InGa$_{4}$Sb$_{2}$P$_{3}$ (space group Cm, No. 8) / HSE06 / calculated band gap 1.1 eV